DFT results

Within hybrid DFT (HSE06), Sb on a lattice site in C (carbon) (No. 227) (charge 0, spin 1/2, about C3v symmetry, nucleus: C with 4 C at 1.54 to 1.55 Å, 6.13 Å from the atom with the most spin) (remark: the cell is far too small for this state) is found to have an isotropic ¹³C hyperfine coupling constant of 36.0 MHz, a dipolar ¹³C hyperfine coupling constant T (A∥ = a<sub>iso</sub> + 2T) of 0.03 MHz, a Voronoi spin population of the atom of 0.006 electrons, a net s-electron spin within the atom's projector augmented-wave sphere of 0.004 electrons and an atomic p spin population ρ<sub>p</sub> (PAW sphere) of 0.001 electrons.